Computed values

formula; functional; remark; energy of substitutional Re paired with an Rh-site vacancy, relative to the lowest-energy Re state there [eV]
transgranular (lattice) diffusion of Re in fcc Rh; RPBE; "the same calculation in r2SCAN missed its lab check; not relaxed in its magnetic state"; 1.65